Crystal & Case & Method & Remark & Result \\
\hline
2×2 Al-adatom reconstruction of clean AlN(0001) & reaction AsH3(g) → AsH2* + H* (dissociative adsorption; AsH2 goes to the Al rest atom and H to the Al adatom) at an adatom and the nearest rest atom (bare Al and bare Al), A$_{cell}$ = 1.00 nm² & rev-vdW-DF2//r²SCAN+rVV10 & not checked against measurements; one fragment hasn't reached its own site; other bonds change too & reaction energy relative to the separated reactants -2.02 eV \\
InGaZnO$_4$ with an amorphous structure & reaction Zn-O + H2 → Zn-H + H-O of one molecule with one Zn-O bond, one typical site, d(Zn–O) = 2.06 Å, ∠Zn–O–X = 84°, 115° and 138° to this bond, attacked Zn coordination 5 O, leaving O coordination 2 Zn + 2 In & rev-vdW-DF2 on r²SCAN+rVV10 geometries & the same calculation in r2SCAN+rVV10 missed its lab check on reaction energies; a learned potential made the glass; other bonds change too; the search is unsure in glasses with a metal; reducing the cations instead may be far more favourable & product-state energy with the free molecule plus empty glass as the zero of energy (negative = more stable) 1.28 eV \\
the reaction CH2CH* → C2H2* + H* on Al/Cu-terminated θ-CuAl2(101) & - & RPBE//rev-vdW-DF2 & not checked against measurements & reaction energy for separately adsorbed reactants and products 0.27 eV \\
Hf$_2$Si$_2$O$_5$N$_2$ with an amorphous structure & reaction Si-N + HBr → Si-Br + H-N of one molecule with one Si-N bond, at one 1.78 Å bond picked for a low product and as typical, with the attacked Si bonded to 3 O and 1 N, and the leaving N to 3 Si at angles of 116° and 120° to the bond & r²SCAN on r²SCAN+rVV10 geometries & the same calculation in r2SCAN+rVV10 missed its lab check on reaction energies; a learned potential made the glass; the search is unsure in glasses with a metal; the molecule falls apart with next to no barrier & product-state energy with the free molecule plus empty glass as the zero of energy (negative = more stable) -0.13 eV \\
SiBCN (amorphous, 8 at% H, model formula Si$_{28}$B$_{24}$N$_{54}$C$_8$H$_{10}$) & reaction B-C + CH3OH → B-OCH3 + H-C of one molecule with one B-C bond, one 1.64 Å bond picked for low TS energy, with 1 N and 2 C on the attacked B and 2 B and 2 Si on the leaving C, whose other bonds make 91°, 117° and 121° with the reacting bond & rev-vdW-DF2 on r²SCAN+rVV10 geometries & the same calculation in r2SCAN+rVV10 missed its lab check on reaction energies; the glass is a bond-switching model; this glass's gap and easiest reactions may be those of defects; the molecule splits at another bond first & product-state energy with the free molecule plus empty glass as the zero of energy (negative = more stable) -1.81 eV \\
the reaction HfH(cyclo[CCHCHCHCH])(Cp)* → HfH(Cp)* + cyclo[CCHCHCHCH]* on Hf/N-terminated HfN(100) & - & r²SCAN+rVV10//rev-vdW-DF2 & this method puts whole depositions too far uphill & reaction energy for separately adsorbed reactants and products 0.98 eV \\
reaction Zr(CH3O)(MeCp)2* → Zr(CH3O)(MeCp)* + (MeCp)* on Si-terminated ZrSi2(021) (axes c < a < b) & - & r²SCAN+rVV10//rev-vdW-DF2 & this method puts whole depositions too far uphill & reaction energy for separately adsorbed reactants and products -0.62 eV \\
loss of one H atom from adsorbed CHCHCHCHCH to the surface, forming CHCHCHCHC* and H*, on Si-terminated Mo$_5$Si$_3$(110) & - & rev-vdW-DF2 & not checked against measurements & reaction energy for separately adsorbed reactants and products 0.04 eV \\
loss of one H atom from adsorbed AlH$_3$Cl to the surface, forming AlH$_2$Cl* and H*, on Al-terminated Ni$_2$Al$_3$(10$\bar{1}$1) & - & RPBE//rev-vdW-DF2 & this method puts whole depositions too far uphill & reaction energy for separately adsorbed reactants and products -0.02 eV \\
CH$_4$(ads) → CH$_3$(ads) + H(ads) on tetragonal MoSi$_2$(110) (Mo/Si termination) & - & optB88-vdW//rev-vdW-DF2 & not checked against measurements & reaction energy for separately adsorbed reactants and products 0.44 eV \\
SiH$_4$* dissociation to SiH$_3$* + H* on the (110) face of Si-terminated Mo$_3$Si carrying 3.7 N(CH$_3$)$_2$ per nm² & slab cell with a surface area of 1.35 nm² & rev-vdW-DF2 & not checked against measurements; the layer rearranges into a higher form than its reference, and a lower one may exist; the search may have missed a lower arrangement of the layer & reaction energy for separately adsorbed reactants and products 0.30 eV \\
amorphous CaMgSi2O6 & reaction Ca-O + H2 → Ca-H + H-O of one molecule with one Ca-O bond, at one 2.36 Å bond picked as typical, with the attacked Ca bonded to 6 O, and the leaving O to 1 Si, 1 Mg and 1 Ca at angles of 104° and 129° to the bond & rev-vdW-DF2 on r²SCAN+rVV10 geometries & the same calculation in r2SCAN+rVV10 missed its lab check on reaction energies; a learned potential made the glass; other bonds change too; the search is unsure in glasses with a metal; the attacked bond doesn't fully break & product-state energy with the free molecule plus empty glass as the zero of energy (negative = more stable) 2.29 eV \\
SiCHCH$_2$* → CH$_2$CH* + Si*, Al/Cu-terminated η2-CuAl(001), axes b < c < a & - & rev-vdW-DF2 & not checked against measurements & reaction energy for separately adsorbed reactants and products -0.23 eV \\
bare (100) surface of Si$_{0.5}$Ge$_{0.5}$, p(2×2) reconstructed with tilted dimers & etch step (*Ge)(*GeF)(*Si)SiF → the surface without it + SiF2(g) (SiF2 leaving, with its neighbour's F; once the site has reacted with 1 F2), A$_{cell}$ = 1.22 nm² & RPBE//r²SCAN+rVV10 & r2SCAN+rVV10 missed its lab check on desorption; for the first to leave a perfect terrace; one random arrangement of the alloy & rxn energy (to sep. products) 2.16 eV; desorption energy of the gas-phase product 0.07 eV \\
the reaction Ni(PF3)* → Ni* + PF3* on Ni-terminated δ-Ni2Si(100) (axes b < a < c) precovered with 15.3 Si per nm² & 1.05 nm² cell & r²SCAN+rVV10//rev-vdW-DF2 & this method puts whole depositions too far uphill & reaction energy for separately adsorbed reactants and products 1.00 eV \\
surface reaction PF$_2$_ads → PF_ads + F_ads on RuAl(110), Al/Ru termination & - & optB88-vdW//rev-vdW-DF2 & not checked against measurements & reaction energy for separately adsorbed reactants and products -0.20 eV \\
SiF$_3$CH$_3$* fragmentation step giving CH$_3$* + SiF$_3$* on a CoSi$_2$(110) slab with an Co/Si mixed termination & - & RPBE//rev-vdW-DF2 & not checked against measurements & reaction energy for separately adsorbed reactants and products 0.07 eV \\
reaction Zr(CH$_3$C(CH$_2$)CH$_3$)I3* → ZrI$_3$* + CH$_3$C(CH$_2$)CH$_3$* on Al-terminated D023-ZrAl$_3$(110) & - & rev-vdW-DF2 & this method puts whole depositions too far uphill & reaction energy for separately adsorbed reactants and products 0.26 eV \\
dissociation of adsorbed SiH$_4$ into adsorbed SiH$_3$ and H on N(CH$_3$)$_2$-precovered Mo(110) (2.7 N(CH$_3$)$_2$ per nm²) & slab cell with a surface area of 1.12 nm² & RPBE//rev-vdW-DF2 & not checked against measurements; an adsorbed state may be short-lived; it may split as it lands & reaction energy for separately adsorbed reactants and products -0.40 eV \\
HCOOH* + F* → HCOO* + HF* on Rh(111) predosed to 9.9 F per nm² & slab cell with a surface area of 1.01 nm² & RPBE//rev-vdW-DF2 & not checked against measurements; an adsorbed state may be short-lived & reaction energy for separately adsorbed reactants and products -0.53 eV \\
α-cristobalite SiO2(101) with 4.9 single silanols per nm² & reaction O-InMe2* → O-In(CH2)* + CH4 (hydrogen transfer between ligands; following O-H* + InMe3 → O-InMe2* + CH4; the grafted In is bonded to one O and one OH of the surface), 1.63 nm² cell & rev-vdW-DF2//r²SCAN+rVV10 & not checked against measurements; other bonds change too & net reaction energy to the desorbed, separated products 0.01 eV \\
H–N bond scission of NH* to H* + N* over the Al termination of NiAl(100) & - & optB88-vdW//rev-vdW-DF2 & not checked against measurements & reaction energy for separately adsorbed reactants and products -0.27 eV \\
the reaction SiH2I* → SiHI* + H* on Si-terminated HfSi(210) (axes b < c < a) & - & RPBE//rev-vdW-DF2 & not checked against measurements & reaction energy for separately adsorbed reactants and products 0.18 eV \\
H-terminated Si(100)-(2×1) (one H per dimer atom) & etch step (*Si)2(*SiH)SiH + H2O2(g) → (*Si)(*SiH)SiH(OH) + *Si(OH) (H2O2 breaking the Si-Si back bond; doped with P; P in place of a subsurface Si, two bonds from the site), A$_{cell}$ = 1.18 nm² & RPBE//r²SCAN+rVV10 & not checked against measurements; a state is metallic, and so sensitive to the k-mesh; for very heavy doping, and the dopant's effect is uncertain by about 0.1 eV & reaction energy from separated reactants to product -3.07 eV \\
fluorinated alpha-Al$_2$O$_3$(0001), 15.3 F/nm² & ligand transfer F* + SiH2Cl2 → Cl* + SiH2FCl, which hands Cl to a top Al atom (originally bonded to 3 O and 3 F), 1.37 nm² slab cell & ωB97M-V//r²SCAN+rVV10 & not checked against measurements; a surface atom is also pulled from its site; the product has a lower form & energy of the separated products relative to the separated reactants 2.30 eV; desorption energy (E$_{des}$) of the gas-phase product 0.61 eV \\
SnO$_2$ with an amorphous structure & reaction Sn-O + CH3OH → Sn-OCH3 + H-O of one molecule with one Sn-O bond, single 1.93 Å bond picked for low TS energy, attacked Sn 5-fold coordinated by O, leaving O 2-fold coordinated by Sn, bond angle at that O 141° & PBE0-D3(BJ) on r²SCAN+rVV10 geometries & the same calculation in r2SCAN+rVV10 missed its lab check on reaction energies; a learned potential made the glass; other bonds change too; the search is unsure in glasses with a metal; the attacked bond doesn't fully break & product-state energy with the free molecule plus empty glass as the zero of energy (negative = more stable) 0.45 eV \\
elementary step HCOOH* + * → CHOH* + O* on Pt(111) & - & RPBE//rev-vdW-DF2 & not checked against measurements & reaction energy for separately adsorbed reactants and products 1.07 eV \\
As$_2$Se$_3$ with an amorphous structure & reaction As-As + H2 → As-H + H-As of one molecule with one As-As bond, single As–As bond (2.54 Å) chosen for a low TS energy, attacked As with 2 Se and 1 As neighbours, leaving As with 2 Se and 1 As neighbours at angles of 84° and 99° to the bond & rev-vdW-DF2 on r²SCAN+rVV10 geometries & the same calculation in r2SCAN+rVV10 missed its lab check on reaction energies; a learned potential made the glass & product-state energy with the free molecule plus empty glass as the zero of energy (negative = more stable) 0.74 eV \\
borophosphosilicate glass with three B and two P to 14 Si (modelled as Si28B6P4O75) & reaction B-O + H2S → B-SH + H-O of one molecule with one B-O bond, at one 1.35 Å bond picked as typical, with the attacked B bonded to 3 O, and the leaving O to 1 B and 1 Si at an angle of 142° to the bond & r²SCAN+rVV10 & this method missed its lab check on reaction energies; the glass is a bond-switching model & product-state energy with the free molecule plus empty glass as the zero of energy (negative = more stable) 0.86 eV \\
amorphous HfO$_2$ with an unpassivated surface & etch step *HfBr3 + HBr(g) → *HfBr3-Br + H (on 1 O), where Br is shared with Hf and Hf (HBr splitting its H-Br bond; once the site has reacted with 3 HBr), 1.19 nm² slab cell & r²SCAN+rVV10 & not checked against measurements; a surface atom is also pulled from its site; one patch of a glass that a learned potential made; other bonds change too; the product isn't quite the equation's & reaction energy from the separated reactants to the product -1.48 eV \\
SiO$_2$ (amorphous, Si:OH = 6:1, model formula Si$_{36}$O$_{75}$H$_6$) & reaction Si-O + CH3OH → Si-OCH3 + H-O of one molecule with one Si-O bond, one bond chosen for product stability, 1.61 Å long, coordination 4 O at the attacked Si and 2 Si at the leaving O, angle at that O 141° & r²SCAN+rVV10 & this method missed its lab check on reaction energies; the glass is a bond-switching model & product-state energy with the free molecule plus empty glass as the zero of energy (negative = more stable) -0.73 eV \\
reaction SiH3CH3* → CH3* + SiH3* on Si-terminated PtSi(011) (axes b < a < c) precovered with 15.8 Si per nm² & slab cell with a surface area of 1.58 nm² & r²SCAN+rVV10//rev-vdW-DF2 & not checked against measurements; the surface itself rearranges; the layer rearranges into a lower form than its reference; the search may have missed a lower arrangement of the layer & reaction energy for separately adsorbed reactants and products -1.25 eV \\